Computed values

Within r²SCAN, an O atom (bonded to 1 In, 1 Ga and 2 Zn; 2.95 Å from the defect) at an O vacancy (charge 0; the missing O was bonded to 1 Ga and 2 Zn; nearest metals Zn at 1.8 Å, Zn at 2.4 Å, Ga at 3.5 Å, Zn at 3.6 Å and Zn at 3.6 Å) in amorphous InGaZnO4 (remark: such values missed their lab check; a learned potential made the glass; it may ionize in a larger cell; includes a lasting rearrangement of the glass) is found to have a C_Q(¹⁷O) of -2.38 MHz and an EFG asymmetry parameter η of 0.42.